According to PBEsol, the (001) surface of FeSb2 (Pnnm) (7.8 Å film) (remark: doubtful) has a workfunction of 4.36 eV.
At the PBEsol+U level, the (010) face of Ir₂O₈TiW (#71) (9.7 Å thick layer) shows a workfunction of 5.51 eV.